{"formula": "Li3H2At", "sg": "I4/mmm", "xc": "PBEsol", "highest zone-centre vibration of the computed cell [cm⁻¹]": 807.0}
{"formula": "TiVMoRu", "sg": "F-43m, #216", "xc": "M06-SX", "density of states within about 0.2 eV of the Fermi level [states/eV per atom]": 0.572, "mean Fermi velocity [10⁵ m/s]": 5.924}
{"formula": "CsZnP", "sg": "P6₃/mmc, #194", "xc": "LDA", "elastic constant C33 [GPa]": 71.82, "elastic constant C44 [GPa]": 18.45, "Poisson's ratio (Hill average)": 0.232, "longitudinal speed of sound in a polycrystal [km/s]": 4.105, "transverse speed of sound in a polycrystal [km/s]": 2.425, "elastic Debye temperature [K]": 269.0}
{"formula": "Ca₆HfSe₂S₆", "sg": "Fm-3m, #225", "xc": "HSE06", "lowest optical phonon at the zone centre (negative if imaginary) [cm⁻¹]": 84.48}
{"formula": "Ta₂MoPd", "sg": "Fm-3m, #225", "xc": "LDA", "formation energy [eV/atom]": -0.12}
{"formula": "Ba₂As", "sg": "I4/mmm, #139", "case": "ε_biax = -1.5% in the (100) plane", "xc": "r2SCAN", "remark": "without LO-TO splitting", "highest zone-center phonon frequency [cm-1]": 147}
{"formula": "Mg₂TaN₃", "sg": "C2/m, #12", "xc": "PET-MAD-S 1.6+D3(BJ) (machine-learned potential)", "remark": "without LO-TO splitting", "highest zone-center phonon frequency [cm-1]": 761}
{"formula": "Si2GeAl", "sg": "Cm", "xc": "r2SCAN", "phonon-limited resistivity at 300 K [μΩ cm]": 16.2}
{"formula": "Zr₂CoNi", "sg": "P2₁/m, #11", "case": "ε_biax = +0.5% in the (001) plane", "xc": "optB88-vdW", "density of states within about 0.2 eV of the Fermi level [states/eV per atom]": 0.842}
{"formula": "InSiTe₃", "sg": "P-31m, #162", "xc": "LDA", "calculated band gap [eV]": 0.19}
{"formula": "HfZrN₂O", "sg": "I4mm, #107", "case": "external pressure of 6 GPa", "xc": "r2SCAN", "remark": "doubtful", "mean lattice thermal conductivity at 300 K [W/(m K)]": 14.49, "lattice thermal conductivity across the c axis at 300 K [W/(m K)]": 18.31, "mean lattice thermal conductivity at 300 K with a single isotope of each element [W/(m K)]": 14.55}
{"formula": "ordered Hg₀.₅Zn₀.₅Te", "sg": "I-42d, #122", "xc": "PBEsol", "lowest optical phonon at the zone centre (negative if imaginary) [cm⁻¹]": 27.93}
{"formula": "NaLaTe2", "sg": "R3m", "xc": "r2SCAN", "mean lattice thermal conductivity at 300 K [W/(m K)]": 1.478, "lattice thermal conductivity across the c axis at 300 K [W/(m K)]": 1.861, "lattice thermal conductivity along the c axis at 300 K [W/(m K)]": 0.712, "mean lattice thermal conductivity at 300 K with a single isotope of each element [W/(m K)]": 1.485}
{"formula": "Ti₃Mo₂Ni", "sg": "P4/mmm, #123", "xc": "TPSS", "formation energy [eV/atom]": -0.19}
{"formula": "Ca₄AsSbO", "sg": "I4mm, #107", "case": "+1.6% biaxial strain in (100), no Poisson relaxation", "xc": "HSE06", "remark": "without LO-TO splitting", "highest zone-center phonon frequency [cm-1]": 364}
{"formula": "Ag₂GeS₂Te", "sg": "Cmc2₁, #36", "xc": "PET-MAD-S 1.6 (machine-learned potential)", "remark": "without LO-TO splitting", "highest zone-center phonon frequency [cm-1]": 377}
{"formula": "B2 NiMn", "sg": "Pm-3m, #221", "case": "+3% uniaxial strain parallel to [001]", "xc": "LDA", "density of states within about 0.2 eV of the Fermi level [states/eV per atom]": 0.827, "mean Fermi velocity [10⁵ m/s]": 3.183, "spin polarisation near the Fermi level [%]": -56.22, "largest spin moment on one atom [μB]": 3.352}
{"formula": "RbKPdCl4", "sg": "Pmmm", "xc": "PBEsol", "formation energy [eV/atom]": -1.42}
{"formula": "double perovskite MgLa₂GeO₆", "case": "external pressure of 15 GPa", "xc": "G0W0+BSE", "refractive index at 589 nm with excitons": 2.083}
{"formula": "NaLi2ScP2", "sg": "P-3m1", "xc": "mBEEF", "formation energy [eV/atom]": -0.99}
{"formula": "AgCuSi", "sg": "P-6m2, #187", "xc": "SevenNet-0 (machine-learned potential)", "remark": "doubtful: it relaxed to a cell whose proportions differ from the given one's by over 8%", "formation energy [eV/atom]": 0.13}
{"formula": "LaScAl₂", "sg": "P4/mmm, #123", "xc": "r2SCAN+SOC", "volume [Å³/atom]": 23.3}
{"formula": "Ru3NbN4", "sg": "Pm-3m", "xc": "GAM", "remark": "doubtful", "volume [Å³/atom]": 10.4}
{"formula": "LaPtIn₃", "sg": "I4mm, #107", "case": "ε_biax = +1% in the (001) plane", "xc": "HISS", "density of states within about 0.2 eV of the Fermi level [states/eV per atom]": 0.367, "energy relative to the unstrained cell [meV/atom]": 1.096, "mean in-plane stress, positive in tension [GPa]": 0.700}